ordered Cd₀.₂Hg₀.₈S₀.₂Se₀.₈(010) surface (Imm2, orthorhombic) (thickness t = 8.6 Å) was studied in GGA-PBEsol, where its ionization potential equals 5.39 eV.

ScRu₂Ga₂ (P4/mbm, tetragonal) was studied in GGA-PBEsol (remark: without LO-TO splitting), where its highest zone-center phonon frequency equals 301 cm⁻¹.

Within MS-PBEl, P substituting for O in AmO2 (Fm-3m) (1 in 16) (remark: doubtful) is found to have a density of states within about 0.4 eV of the Fermi level of 0.851 states/eV per atom and a spin polarisation near the Fermi level of 99.65 %.

A Sb-on-Bi substitution (Sb_Bi) in Mg₂InBi (P4/mmm, tetragonal) (on 1 of 8 sublattice sites) was studied in MS0 (remark: doubtful: it includes the strain energy of another functional's geometry), where its substitution energy equals -0.08 eV.

Ga₃Bi(0001) surface (P6₃/mmc, hexagonal) (thickness t = 11.5 Å) was studied in r2SCAN-L, where its work function equals 4.08 eV.

rutile-type CaCl₂ was studied in mBEEF (remark: doubtful: it includes the strain energy of another functional's geometry), where its formation energy equals -2.74 eV per atom. When CaCl2 (hydrophilite, Pnnm) is measured, the formation enthalpy is -795 kJ/mol, or -2.7464 eV/atom (298 K).

A Pb-on-In substitution (Pb_In) (4-fold site) in CaIn₅O₈ (F4̄3m, cubic) (on 1 of 20 sublattice sites) was studied in HSE (remark: doubtful), where its substitution energy equals -0.02 eV.

In2CuAu3Sn3 (P3m1) was studied in HSE, where its density of states within about 0.4 eV of the Fermi level equals 0.298 states/eV per atom.

Within GGA-PBEsol, Y3AsP2O12 (C222) is found to have a mean electron effective mass of 0.82 electron masses.

Within GGA-PBEsol, a neutral H interstitial defect (Hᵢ) in MgSc₂Ni (P4/mmm, tetragonal) (32-site supercell) is found to have a density of states within about 0.4 eV of the Fermi level of 0.764 states/eV per atom.

Within r²SCAN, Y4RuCu2Zn (R-3m) is found to have a formation energy of -0.33 eV per atom.

Within rVV10, a nanosheet of CoTe (P4/nmm, tetragonal) (3-layer stack) is found to have a work function of 4.24 eV.

A (110) film of Sr4Ca3 (about 10 Å thick ({110} on the underlying cubic axes), with Sc for the outermost Ca) was studied in vdW-DF-cx, where its density of states within about 0.2 eV of the Fermi level equals 1.917 states/eV per atom.

Within r2SCAN0, a Cl-on-Br substitution (Cl_Br) (site 1 of 5) in CsHf₂Br₉ (P2/c, monoclinic) (2.78% Cl-doped) is found to have a theoretical widest gap near the Fermi level of 5.254 eV and a theoretical gap between filled and empty levels of 5.254 eV.

Within HSE, a Pd-on-Co substitution (Pd_Co) in LaCoAl (Pbcm, orthorhombic) (on 1 of 8 sublattice sites) (remark: doubtful: it relaxed to a cell whose proportions differ from the given one's by over 8%) is found to have a substitution energy of -2.13 eV.

Rh₂B(001) surface (Pnnm, orthorhombic) (thickness t = 7.9 Å) was studied in r²SCAN, where its work function equals 5.04 eV.

Within HSE, Mg₂GeO₄(010) surface (Pbam, orthorhombic) (thickness t = 9.0 Å) is found to have a surface energy of 1.33 J/m².

The (110) surface of TiTaMoCo (F-43m) (6.5 Å film) was studied in r²SCAN, where its theoretical band gap equals 0.00 eV.

Within MACE-MPA-0 (machine-learned potential), an As-on-Si substitution (As_Si) in Mo₆GaSi (Pm3̄, cubic) (on 1 of 4 sublattice sites) is found to have a substitution energy of 1.24 eV.

Within HSE, a neutral Ti vacancy in TiGeO4 (Pmc21) (24-atom cell, from the pure elements) (remark: doubtful: it includes the strain energy of another functional's geometry) is found to have a formation energy of 13.99 eV.

Within GGA-PBEsol, LiFeCl₄(100) surface (I4̄, tetragonal) (thickness t = 11.1 Å) is found to have a surface energy of 0.07 J/m².

An Al-on-As substitution (Al_As) (site 1 of 3) in Sr₂AuCu₃As₄ (P4̄m2, tetragonal) (on 1 of 16 sublattice sites) was studied in r²SCAN, where its lattice constant a equals 4.350 Å, its lattice constant c equals 10.26 Å, its mean distance from the doped site to its 4 nearest neighbours equals 2.524 Å and its change in volume per atom equals -0.137 %.

ScHf2Zr4Ti (P4/mmm) was studied in r2SCAN+SOC, where its density of states within about 0.4 eV of the Fermi level equals 1.400 states/eV per atom.

A neutral vacancy on the Pd sublattice (V_Pd) (9-fold site) in MgZrPd (P31m, trigonal) (27-atom supercell, elemental reference states) was studied in GGA-PBEsol, where its formation energy equals 2.89 eV.

Within HSE, a neutral Ti antisite on the Al site (Ti_Al) (next to 3 Al, 2 Mo and 7 Ti) in Ti₄MoAl₃ (Cm, monoclinic) (32-atom supercell, elemental reference states) (remark: doubtful: it includes the strain energy of another functional's geometry) is found to have a formation energy of 0.74 eV.

The (11-20) surface of Cd3HgTe4 (P3m1) (4.6 Å film) was studied in GGA-PBEsol, where its theoretical band gap equals 2.08 eV. Measurements on Cd0.75Hg0.25Te (alloy, F-43m) find an optical gap of 1.15 eV (film, electrodeposited as x = 0.72, annealed at 300 C with Hg loss, optical absorption).

The (010) surface of ScZrGa4 (Imm2) (6.6 Å film) was studied in r²SCAN, where its theoretical band gap equals 0.00 eV.

Within r2SCAN+rVV10, a neutral vacancy on the O sublattice (v_O) (site 2 of 2) in VIn₂AlO₆ (R3, rhombohedral) (40-site supercell) is found to have a net spin moment of the cell of 8 μB and a largest spin moment on one atom of 1.642 μB.

P substituting for Mg (site 1 of 2) in beta-MgMoO4 (C2/m) (25% P) was studied in GGA-PBEsol (remark: doubtful: two programs disagree under PBEsol), where its largest spin moment on one atom equals 0.342 μB.

A Te-on-Se substitution (Te_Se) (site 2 of 4) in TiHf₂TaSe₈ (P2/m, monoclinic) (on 1 of 16 sublattice sites) was studied in HISS, where its density of states within about 0.4 eV of the Fermi level equals 0.247 states/eV per atom.

Within SG4, a Rh-on-Ir substitution (Rh_Ir) (4-fold site) in BaIr₂Sn₂ (Cmme, orthorhombic) (on 1 of 12 sublattice sites) is found to have a density of states within about 0.4 eV of the Fermi level of 0.595 states/eV per atom.

The (100) surface of In4AlSb5 (I-4m2) (9.1 Å film) was studied in HSE, where its electron affinity equals 3.67 eV.